First-principles data

GGA-PBEsol gives orthorhombic Ag₂GeSSe₂ (Cmc2₁) a mean density of states in a window of roughly ±0.4 eV centred on E_F of 0.107 states/eV per atom.
r²SCAN predicts that trigonal LiRbGeF₆ (P312) has a cell volume per atom of 15.3 Å³ per atom.
MACE-MPA-0 (machine-learned potential) predicts that tetragonal ordered Cd₀.₈Hg₀.₂Se (I4̄) has an elastic constant C44 of 19.17 GPa, a polycrystalline Poisson's ratio ν (Hill average) of 0.351, a longitudinal acoustic velocity (polycrystalline average) of 3.121 km s⁻¹, a transverse acoustic velocity v_T in polycrystalline form of 1.494 km s⁻¹ and a Debye temperature from elastic wave velocities of 160.1 K.
MACE-MPA-0 (machine-learned potential) gives tetragonal AlFeLa₂O₆ (P4/mmm) a VRH shear modulus G of 101.2 GPa, a VRH-averaged elastic modulus E of 254.8 GPa, an elastic constant C11 of 318.7 GPa, an elastic constant C12 of 100.6 GPa, an elastic constant C13 of 113.2 GPa and an elastic constant C33 of 293.7 GPa.